DFT results

## orthorhombic Sr2GeSe4 (Pnma)
DFT (r2SCAN) results
total magnetic moment per atom: 0.00 Bohr magnetons per atom